Computed values

La2SnY [P4/mmm, #123] / r2SCAN / N(EF): 1.03 per eV per atom